* Sn3GeO6 (R3): HSE06 (remark: doubtful: it includes the strain energy of another functional's geometry) energy of mixing from Sn2O3 and Ge2O3 in the R-3 structure 46.53 meV/atom